DFT results

reactant complex (RC) for MoCl₅ + HN(CH₃)₂ → Mo(N(CH₃)₂)Cl₄ + HCl (protolysis, gas phase), doublet spin state by r²SCAN-D4//ωB97X-D3(BJ) (remark: not checked against measurements) => H − H(separated reactants) at 298 K -114.0 kJ mol⁻¹
intermediate of the gas-phase ligand exchange RuCp2 + AlH3 → RuHCp + AlH2Cp, S = 0, new bonds formed and old bonds not yet broken by r²SCAN-D4//ωB97X-D3(BJ) (remark: not checked against measurements) => H − H(separated reactants) at 298 K -49.5 kJ mol⁻¹
an intermediate of the gas-phase ligand exchange Ni(EtCp)2 + AlH3 → NiH(EtCp) + AlH2(EtCp), triplet, with both the old and the new bonds by PBE0-D3(BJ)//ωB97X-D3(BJ) (remark: not checked against measurements) => H − H(separated reactants) at 298 K -78.8 kJ mol⁻¹
intermediate of the gas-phase silylation Pt(MeCp)(CH3)3 + SiH2Cl2 → Pt(SiHCl2)(MeCp)(CH3)2 + CH4, 2S+1 = 1, sole reacting bonds present: Pt–C (reactant side), Pt–Si (product side) by PW6B95-D3(BJ)//ωB97X-D3(BJ) (remark: not checked against measurements) => H − H(separated reactants) at 298 K 93.4 kJ mol⁻¹
intermediate formed when TiI₄ undergoes gas-phase ligand exchange with BCl₃ to yield TiClI₃ and BCl₂I, S = 0, new bonds formed and old bonds not yet broken by ωB97M-V//ωB97X-D3(BJ) (remark: not checked against measurements) => H − H(separated reactants) at 298 K 39.7 kJ mol⁻¹
intermediate of the gas-phase ligand exchange TiCl4 + Al(N(CH3)2)3 → Ti(N(CH3)2)Cl3 + Al(N(CH3)2)2Cl, S = 0, new bonds formed and old bonds not yet broken by PW6B95-D3(BJ)//ωB97X-D3(BJ) (remark: not checked against measurements) => H − H(separated reactants) at 298 K -128.7 kJ mol⁻¹
the product complex of the gas-phase protolysis RuCp2 + HCl → RuCpCl + CpH, singlet by PW6B95-D3(BJ)//ωB97X-D3(BJ) (remark: not checked against measurements) => H − H(separated reactants) at 298 K 53.8 kJ mol⁻¹
product adduct in the gas-phase ligand-exchange reaction of TaCl₅ with AlI₃ to give TaCl₄I and AlClI₂, 2S+1 = 1 by ωB97M-V//ωB97X-D3(BJ) (remark: not checked against measurements) => H − H(separated reactants) at 298 K -86.5 kJ mol⁻¹
pre-reaction complex for the gas-phase abstraction reaction AlH(CH₃)₂ + CH₃ → Al(CH₃)₂ + CH₄, doublet spin state by r²SCAN-D4//ωB97X-D3(BJ) (remark: not checked against measurements) => H − H(separated reactants) at 298 K -29.9 kJ mol⁻¹
the reactant complex of the gas-phase oxidative addition Ir(MeCp) + HCl → IrH(MeCp)Cl, triplet by PW6B95-D3(BJ)//ωB97X-D3(BJ) (remark: not checked against measurements; strong spin-orbit coupling is left out) => H − H(separated reactants) at 298 K -81.2 kJ mol⁻¹
reactant complex of the gas-phase abstraction Ru(C6H6)(chd) + OH → Ru(cyclo[CH2CHCHCHCHCH])(C6H6) + H2O, doublet; chd: 1,3-cyclohexadiene by ωB97M-V//ωB97X-D3(BJ) (remark: not checked against measurements) => H − H(separated reactants) at 298 K -143.5 kJ mol⁻¹
the reactant complex of the gas-phase ligand exchange AlF3 + Si2H6 → AlHF2 + SiH3SiH2F, singlet by PBE0-D3(BJ)//ωB97X-D3(BJ) (remark: not checked against measurements) => H − H(separated reactants) at 298 K -40.7 kJ mol⁻¹
reactant complex of the gas-phase reaction Hf(CH3O)3Cp + Si(O)(OSiH3)2 → Hf(OSi(OSiH3)2(cyclo[CHCHCHCHCH]))(CH3O)3, singlet; second reactant: a molecular model of a silanone, which is an Si=O; surface modeled: silica by PW6B95-D3(BJ)//ωB97X-D3(BJ) (remark: not checked against measurements) => H − H(separated reactants) at 298 K -50.1 kJ mol⁻¹
product adduct in the gas-phase ligand-exchange reaction of TiBr₄ with Al(CH₃)₃ to give Ti(CH₃)Br₃ and Al(CH₃)₂Br, 2S+1 = 1 by PBE0-D3(BJ)//ωB97X-D3(BJ) (remark: not checked against measurements) => H − H(separated reactants) at 298 K -71.7 kJ mol⁻¹
the reactant complex of the gas-phase abstraction Rh(Me-amd)(CO)2 + H → Rh(CH3NC(CH2)NCH3)(CO)2 + H2, doublet; Me-amd: N,N'-dimethylacetamidinate by r²SCAN-D4//ωB97X-D3(BJ) (remark: not checked against measurements) => H − H(separated reactants) at 298 K -122.6 kJ mol⁻¹
the reactant complex of the gas-phase oxygen transfer Rh(acac)(CO) + N2O → RhO(acac)(CO) + N2, singlet; acac: acetylacetonate by r²SCAN-D4//ωB97X-D3(BJ) (remark: not checked against measurements) => H − H(separated reactants) at 298 K -111.2 kJ mol⁻¹
intermediate of the gas-phase protolysis Ru(dmpd)2 + HCl → Ru(dmpd)Cl + Hdmpd, singlet, whose only reacting bonds are the old Ru-C and the new H-C; Hdmpd: 2,4-dimethyl-1,3-pentadiene, dmpd: 2,4-dimethylpentadienyl by PW6B95-D3(BJ)//ωB97X-D3(BJ) (remark: not checked against measurements) => H − H(separated reactants) at 298 K 31.0 kJ mol⁻¹
reactant complex (RC) for TaF₅ + HN(CH₃)₂ → Ta(N(CH₃)₂)F₄ + HF (protolysis, gas phase), 2S+1 = 1 by r²SCAN-D4//ωB97X-D3(BJ) (remark: not checked against measurements) => H − H(separated reactants) at 298 K -144.2 kJ mol⁻¹
reactant complex of the gas-phase oxygen transfer RhCl3 + N2O → RhOCl3 + N2, 2S+1 = 1 by r²SCAN-D4//ωB97X-D3(BJ) (remark: not checked against measurements; a ground state's spin is unsure) => H − H(separated reactants) at 298 K -37.1 kJ mol⁻¹
reactant complex for MoOCl₄(g) + Si(NH₂)(OSiH₃)₃(g) → MoO(NHSi(OSiH₃)₃)Cl₃(g) + HCl(g), singlet; second reactant: a molecular model of an amino group on oxide; surface modeled: silicon oxynitride by PW6B95-D3(BJ)//ωB97X-D3(BJ) (remark: not checked against measurements) => H − H(separated reactants) at 298 K -87.8 kJ mol⁻¹
the reactant complex of the gas-phase protolysis PtCl2(CO)2 + HN(CH3)2 → Pt(N(CH3)2)Cl(CO)2 + HCl, singlet by ωB97M-V//ωB97X-D3(BJ) (remark: not checked against measurements) => H − H(separated reactants) at 298 K -29.4 kJ mol⁻¹
the reactant complex of the gas-phase addition MoO2F2 + CH3OH → MoO(CH3O)(OH)F2, singlet by r²SCAN-D4//ωB97X-D3(BJ) (remark: not checked against measurements) => H − H(separated reactants) at 298 K -62.1 kJ mol⁻¹
precomplex for the vapor-phase conversion of HfCl₄ and Si(OH)(CH₃)(OSiH₃)₂ into Hf(OSi(CH₃)(OSiH₃)₂)Cl₃ and HCl, singlet; second reactant: a molecular model of a silanol beside a methyl; surface modeled: a low-k organosilicate by PW6B95-D3(BJ)//ωB97X-D3(BJ) (remark: not checked against measurements) => H − H(separated reactants) at 298 K -94.7 kJ mol⁻¹
the reactant complex of the gas-phase reaction Ru(dmbd)(CO)2 + SiH3NHSiH3 → RuH(N(SiH3)2)(dmbd)(CO)2, singlet; second reactant: a molecular model of an imide bridge; surface modeled: silicon nitride; dmbd: 2,3-dimethylbutadiene by ωB97M-V//ωB97X-D3(BJ) (remark: not checked against measurements) => H − H(separated reactants) at 298 K -116.7 kJ mol⁻¹